Computed values

With PBEsol, we obtain for the As_Al defect in 3R-copper aluminum oxide (1 out of 7) a substitution energy of 6.52 eV. Calculations on the v_U⁰ defect in orthorhombic VUC2 in Pnma, #62 (pure-element reservoirs, 32-atom supercell) with PBEsol yield an energy of formation of 6.03 eV.